Simulation summary

| Compound | System | Method | Remark | Result |
|---|---|---|---|---|
| perovskite cell of 8 BaTiO3 units with 2 of its titanium atoms replaced by hafnium | one quasi-random cell, stress-free, space group Cm, pseudocubic axes a ≤ b ≤ c, single domain at 0 K and fixed strain | DFT-PBEsol | the same calculation in r2SCAN+rVV10 missed its lab check; the cell is polar, so this may be a frozen ferroelectric's response | εr along b between E = −1 and +1 MV/cm 52.7; induced polarization along b at 1 MV/cm (stiffer sense) 3.97 μC/cm2; b-axis energy storage density (ESD) at 1 MV/cm in the stiffer sense 1.93 J/cm³; ΔPb from 0 to 1 MV/cm (E ∥ b, softer sense) 5.19 μC/cm2; energy storage density at 1 MV/cm along b, in the softer direction 2.77 J/cm³ |
| rutile TiO2 with 4 F for O and 1 Ti vacancy in 8 formula units | lowest arrangement found, stress-free, space group C2/m, the ideal rutile cell's axes a ≤ b, single domain at 0 K and fixed strain | DFT-PBEsol | the same calculation in r2SCAN+rVV10 missed its lab check; undoped rutile TiO2 comes out much too soft | εr along b between E = −1 and +1 MV/cm 91.0; induced polarisation along the b axis at 1 MV/cm 7.97 μC/cm2; Wst (1 MV/cm, E ∥ b) 3.78 J/cm³ |
| perovskite SrHfO3 with 2 Al substituting for Hf and 1 O vacancy per 8 formula units | lowest arrangement found, stress-free, space group Amm2, pseudocubic axes a ≤ b ≤ c, single domain at 0 K and fixed strain | DFT (LDA) | not checked against measurements | dielectric constant along c between fields of ±1 MV/cm 28.8; c-axis induced polarization at E = 1 MV/cm 2.46 μC/cm2; charged energy density for a c-axis field of 1 MV/cm 1.23 J/cm³ |
| TiO2 in the rutile structure with Sc on 2 of the Ti sites and 1 O site left vacant in 8 formula units | epitaxial (110) film at +2% biaxial strain, lowest in energy of the configurations tested, Imm2, referred to ideal rutile axes, a ≤ b, mechanically clamped monodomain at 0 K | r2SCAN+rVV10 with PBEsol's Born charges and ε∞ | this method missed its lab check; functionals disagree on whether it's polar; for one orientation of the dopants; undoped rutile TiO2 comes out much too soft | cross-plane relative permittivity εr from the D–E chord between ±1 MV/cm 22.8; electric-field-induced polarisation at 1 MV/cm along the stiffer of the two film-normal directions 1.84 μC/cm2; electrostatic energy density stored at 1 MV/cm in the dielectrically stiffer direction along the film normal 0.91 J/cm³ |
| perovskite polymorph of KTaO3 | (001) film at +1% biaxial strain, space group Amm2, pseudocubic axes a ≤ b, single domain at 0 K and fixed strain | r2SCAN+rVV10 with PBEsol's Born charges and ε∞ | this method missed its lab check; the cell is polar, so this may be a frozen ferroelectric's response; the soft mode is very sensitive to the pseudopotentials | cross-plane relative permittivity εr from the D–E chord between ±1 MV/cm 80.4; P_ind normal to the film (E = 1 MV/cm) 7.03 μC/cm2; ESD (1 MV/cm, field normal to film) 3.33 J/cm³ |
| SrTiO3–CaTiO3 perovskite superlattice with (111) orientation | 1 and 1 cation planes in turn, stress-free, space group Pmn21, pseudocubic axes a ≤ b ≤ c, single domain at 0 K and fixed strain | r2SCAN+rVV10 with PBEsol's Born charges and ε∞ | this method missed its lab check; the cell is polar, so this may be a frozen ferroelectric's response; omits the quantum motion that keeps real SrTiO3 non-polar | out-of-plane dielectric constant between fields of ±1 MV/cm 222; polarization induced by 1 MV/cm (normal to the layers, in the stiffer sense) 12.29 μC/cm²; energy density stored at 1 MV/cm (normal to the layers, in the stiffer sense) 4.84 J/cm³; polarization induced by 1 MV/cm (normal to the layers, in the softer sense) 26.83 μC/cm²; energy density stored at 1 MV/cm (normal to the layers, in the softer sense) 14.17 J/cm³ |
| TiO2 (anatase) | film orientation: (112), biaxial strain: +2%, space group: C2/c, axes: ideal anatase cell with a ≤ b, single domain, fixed strain, 0 K | r2SCAN+rVV10 with PBEsol's Born charges and ε∞ | this method missed its lab check | cross-plane relative permittivity εr from the D–E chord between ±1 MV/cm 48.2; P_ind normal to the film (E = 1 MV/cm) 4.18 μC/cm2; ESD (1 MV/cm, field normal to film) 2.08 J/cm³ |
| perovskite cell of 8 SrTiO3 units with 4 of its strontium atoms replaced by barium | one quasi-random cell, (001) film at 0% biaxial strain, space group Cc, pseudocubic axes a ≤ b, single domain at 0 K and fixed strain | DFT (LDA) | the same calculation in r2SCAN+rVV10 missed its lab check; for one orientation of the dopants; seems to include a switch that may be irreversible; the cell is polar, so this may be a frozen ferroelectric's response; omits the quantum motion that keeps real SrTiO3 non-polar | cross-plane relative permittivity εr from the D–E chord between ±1 MV/cm 256; electric-field-induced polarisation at 1 MV/cm along the stiffer of the two film-normal directions 10.11 μC/cm2; electrostatic energy density stored at 1 MV/cm in the dielectrically stiffer direction along the film normal 4.13 J/cm³ |
| anatase TiO2:In,F (2 In replacing Ti, 2 F replacing O, 8-formula-unit cell) | most stable of the configurations tested, unstressed P-421m structure, axes as in ideal anatase with a ≤ b, single-domain constant-strain values at 0 K | r2SCAN+rVV10 with PBEsol's Born charges and ε∞ | this method missed its lab check | εr along b between E = −1 and +1 MV/cm 47.3; induced polarisation along the b axis at 1 MV/cm 4.10 μC/cm2; Wst (1 MV/cm, E ∥ b) 2.03 J/cm³ |
| TiO2 in the rutile structure with Mg on 1 of the Ti sites and 1 O site left vacant in 8 formula units | lowest-energy configuration found, relaxed at zero stress, space group Cm, ideal rutile axes a ≤ b, single domain, clamped, 0 K | DFT-PBEsol | the same calculation in r2SCAN+rVV10 missed its lab check; the cell is polar, so this may be a frozen ferroelectric's response; undoped rutile TiO2 comes out much too soft | dielectric constant along c between fields of ±1 MV/cm 119; P(1 MV/cm) − P(0) along c in the stiffer sense 10.31 μC/cm2; energy-storage density W at E = 1 MV/cm (E ∥ c, stiffer polarity) 4.79 J/cm³; induced polarization P_ind at E = 1 MV/cm (along c, softer polarity) 10.64 μC/cm2; stored energy density at 1 MV/cm along c (softer field polarity) 4.97 J/cm³ |
| Ruddlesden-Popper Sr2TiO4 with Ti-site Sn substitution (x = 2/4 per formula unit) | lowest arrangement found, stress-free, space group P21/c, the ideal Ruddlesden-Popper cell's axes a ≤ b, single domain at 0 K and fixed strain | DFT-PBEsol | the same calculation in r2SCAN+rVV10 missed its lab check | εr along b between E = −1 and +1 MV/cm 28.2; induced polarisation along the b axis at 1 MV/cm 2.41 μC/cm2; Wst (1 MV/cm, E ∥ b) 1.20 J/cm³ |